Simulation summary

PET-OMAD-S (machine-learned potential) run on Y4HfN5 in I4/m finished: elastic modulus C44 = 133.4 GPa, polycrystalline Poisson's ratio ν (Hill average) = 0.216, vL (polycrystal) = 7.217 km s⁻¹, vt (polycrystal) = 4.345 km s⁻¹, Debye characteristic temperature from elastic data = 600.4 K
SevenNet-0 (machine-learned potential) run on Mg2Pd3Sn3 in P63/mcm finished: elastic modulus C44 = 13.23 GPa, polycrystalline Poisson's ratio ν (Hill average) = 0.396, vL (polycrystal) = 3.852 km s⁻¹, vt (polycrystal) = 1.601 km s⁻¹, Debye characteristic temperature from elastic data = 198.6 K
HSE06 hybrid DFT run on Ba2TeH2 in I4/mmm finished: elastic modulus C44 = 16.45 GPa, polycrystalline Poisson's ratio ν (Hill average) = 0.263, vL (polycrystal) = 3.338 km s⁻¹, vt (polycrystal) = 1.894 km s⁻¹, Debye characteristic temperature from elastic data = 209.5 K
MACE-MPA-0 (machine-learned potential) run on SrNi4In2 in I4/mcm finished: elastic modulus C44 = 25.22 GPa, polycrystalline Poisson's ratio ν (Hill average) = 0.327, vL (polycrystal) = 3.838 km s⁻¹, vt (polycrystal) = 1.946 km s⁻¹, Debye characteristic temperature from elastic data = 248.5 K
PET-OMAD-S (machine-learned potential) run on Ga2B5N6P in R3m finished: elastic modulus C44 = 145.8 GPa, polycrystalline Poisson's ratio ν (Hill average) = 0.246, hardness (Vickers, empirical estimate) = 22.86 GPa
PET-OMAD-S (machine-learned potential) run on Ta3Ti2V2C7 in R-3m finished: elastic modulus C44 = 201.0 GPa, polycrystalline Poisson's ratio ν (Hill average) = 0.246
SevenNet-0 (machine-learned potential) run on AgCu4Al3 in P3m1 finished: elastic modulus C44 = 33.81 GPa, polycrystalline Poisson's ratio ν (Hill average) = 0.365, vL (polycrystal) = 4.860 km s⁻¹, vt (polycrystal) = 2.238 km s⁻¹, Debye characteristic temperature from elastic data = 310.0 K
MACE-MPA-0 (machine-learned potential) run on Ti2CoAl3 in P6_3/mmc finished: elastic modulus C44 = 69.80 GPa, polycrystalline Poisson's ratio ν (Hill average) = 0.282
MACE-MPA-0 (machine-learned potential) run on Ta8Pd in I4/mmm finished: elastic modulus C44 = 60.69 GPa, polycrystalline Poisson's ratio ν (Hill average) = 0.389, vL (polycrystal) = 4.223 km s⁻¹, vt (polycrystal) = 1.801 km s⁻¹, Debye characteristic temperature from elastic data = 231.2 K
SevenNet-0 (machine-learned potential) run on YZnAsO in R-3m finished: elastic modulus C44 = 27.01 GPa, polycrystalline Poisson's ratio ν (Hill average) = 0.331, vL (polycrystal) = 4.665 km s⁻¹, vt (polycrystal) = 2.347 km s⁻¹, Debye characteristic temperature from elastic data = 300.0 K
SevenNet-0 (machine-learned potential) run on CaAu2Al in P63/mmc finished: elastic modulus C44 = 25.00 GPa, polycrystalline Poisson's ratio ν (Hill average) = 0.346
PET-OMat-S (machine-learned potential) run on ScFe6Ge4 in R-3m (remark: not the ground state) finished: elastic modulus C44 = 39.12 GPa, polycrystalline Poisson's ratio ν (Hill average) = 0.292, vL (polycrystal) = 5.274 km s⁻¹, vt (polycrystal) = 2.859 km s⁻¹, Debye characteristic temperature from elastic data = 399.3 K
PET-OMat-S (machine-learned potential) run on Ir4RhAl5 in P4/mmm finished: elastic modulus C44 = 122.7 GPa, polycrystalline Poisson's ratio ν (Hill average) = 0.299, vL (polycrystal) = 5.396 km s⁻¹, vt (polycrystal) = 2.891 km s⁻¹, Debye characteristic temperature from elastic data = 402.2 K
EAM (force field) run on Pd2Au7 in P-31m finished: elastic modulus C44 = 28.11 GPa, polycrystalline Poisson's ratio ν (Hill average) = 0.413, vL (polycrystal) = 3.472 km s⁻¹, vt (polycrystal) = 1.339 km s⁻¹, Debye characteristic temperature from elastic data = 177.7 K
EAM (force field) run on CoCu in R3m finished: elastic modulus C44 = 49.49 GPa, polycrystalline Poisson's ratio ν (Hill average) = 0.315
PET-OMat-S (machine-learned potential) run on Hf6GeAs2 in P-62m finished: elastic modulus C44 = 79.21 GPa, polycrystalline Poisson's ratio ν (Hill average) = 0.290, vL (polycrystal) = 4.238 km s⁻¹, vt (polycrystal) = 2.303 km s⁻¹, Debye characteristic temperature from elastic data = 284.6 K
PET-OMat-S (machine-learned potential) run on MgFe2 in P6_3/mmc finished: elastic modulus C44 = 55.08 GPa, polycrystalline Poisson's ratio ν (Hill average) = 0.234, vL (polycrystal) = 5.624 km s⁻¹, vt (polycrystal) = 3.314 km s⁻¹, Debye characteristic temperature from elastic data = 455.7 K
EAM (force field) run on NiAgCu5 in I4mm finished: elastic modulus C44 = 57.50 GPa, polycrystalline Poisson's ratio ν (Hill average) = 0.365, vL (polycrystal) = 4.217 km s⁻¹, vt (polycrystal) = 1.945 km s⁻¹, Debye characteristic temperature from elastic data = 279.6 K
PET-OMAD-S (machine-learned potential) run on Mg5Zn4Al4 in I4/m finished: elastic modulus C44 = 26.78 GPa, polycrystalline Poisson's ratio ν (Hill average) = 0.312, vL (polycrystal) = 4.999 km s⁻¹, vt (polycrystal) = 2.615 km s⁻¹, Debye characteristic temperature from elastic data = 331.9 K
SevenNet-0 (machine-learned potential) run on YNi4ZnSn2 in R-3m finished: elastic modulus C44 = 16.26 GPa, polycrystalline Poisson's ratio ν (Hill average) = 0.411, vL (polycrystal) = 3.797 km s⁻¹, vt (polycrystal) = 1.477 km s⁻¹, Debye characteristic temperature from elastic data = 197.8 K
SevenNet-l3i5 (machine-learned potential) run on AuCu4Mg4 in I4/mmm finished: elastic modulus C44 = 39.50 GPa, highest phonon frequency at q = 0 for the cell used in the calculation = 357.8 1/cm, polycrystalline Poisson's ratio ν (Hill average) = 0.371, vL (polycrystal) = 4.101 km s⁻¹, vt (polycrystal) = 1.855 km s⁻¹, Debye characteristic temperature from elastic data = 248.3 K
MACE-MPA-0 (machine-learned potential) run on Hf5Mn4Ru in P4/mmm finished: elastic modulus C44 = 72.03 GPa, polycrystalline Poisson's ratio ν (Hill average) = 0.255, vL (polycrystal) = 4.471 km s⁻¹, vt (polycrystal) = 2.563 km s⁻¹, Debye characteristic temperature from elastic data = 335.3 K
PET-OMat-S (machine-learned potential) run on NbFeNi2 in I4/mmm finished: elastic modulus C44 = 115.6 GPa, polycrystalline Poisson's ratio ν (Hill average) = 0.275, vL (polycrystal) = 5.576 km s⁻¹, vt (polycrystal) = 3.109 km s⁻¹, Debye characteristic temperature from elastic data = 442.1 K
DFT (PBEsol) run on barium platinate in P6_3mc finished: elastic modulus C44 = 11.65 GPa, polycrystalline Poisson's ratio ν (Hill average) = 0.323
PET-MAD-S 1.6 (machine-learned potential) run on Ga5AlN3As3 in P31m finished: elastic modulus C44 = 47.12 GPa, polycrystalline Poisson's ratio ν (Hill average) = 0.282, hardness (Vickers, empirical estimate) = 7.917 GPa, vL (polycrystal) = 5.657 km s⁻¹, vt (polycrystal) = 3.117 km s⁻¹, Debye characteristic temperature from elastic data = 406.5 K
EAM (force field) run on Co2AgCu in I4/mmm (remark: doubtful: it relaxed to a cell whose proportions differ from the given one's by over 8%) finished: elastic modulus C44 = 62.86 GPa, polycrystalline Poisson's ratio ν (Hill average) = 0.373
EAM (force field) run on ZrW2 in P6_3/mmc finished: elastic modulus C44 = 92.16 GPa, polycrystalline Poisson's ratio ν (Hill average) = 0.308, vL (polycrystal) = 5.030 km s⁻¹, vt (polycrystal) = 2.650 km s⁻¹, Debye characteristic temperature from elastic data = 333.5 K
PET-OMAD-S (machine-learned potential) run on Sc3SiN in P4/mbm finished: elastic modulus C44 = 61.45 GPa, polycrystalline Poisson's ratio ν (Hill average) = 0.255, vL (polycrystal) = 7.544 km s⁻¹, vt (polycrystal) = 4.326 km s⁻¹, Debye characteristic temperature from elastic data = 570.0 K
MACE-MPA-0 (machine-learned potential) run on LaScRhSi2 in I-4m2 finished: elastic modulus C44 = 57.41 GPa, polycrystalline Poisson's ratio ν (Hill average) = 0.301
MACE-MPA-0 (machine-learned potential) run on ScMo2In4 in I4/mmm finished: elastic modulus C44 = 31.18 GPa, highest phonon frequency at q = 0 for the cell used in the calculation = 191.2 1/cm, polycrystalline Poisson's ratio ν (Hill average) = 0.345
MEAM (force field) run on Pd5Cu4 in I4/mmm finished: elastic modulus C44 = 83.19 GPa, polycrystalline Poisson's ratio ν (Hill average) = 0.375, vL (polycrystal) = 4.622 km s⁻¹, vt (polycrystal) = 2.066 km s⁻¹, Debye characteristic temperature from elastic data = 295.3 K
SevenNet-l3i5 (machine-learned potential) run on Zn4S3Te in I-42m finished: elastic modulus C44 = 33.71 GPa, highest phonon frequency at q = 0 for the cell used in the calculation = 280.2 1/cm, polycrystalline Poisson's ratio ν (Hill average) = 0.327, vL (polycrystal) = 4.580 km s⁻¹, vt (polycrystal) = 2.321 km s⁻¹, Debye characteristic temperature from elastic data = 274.7 K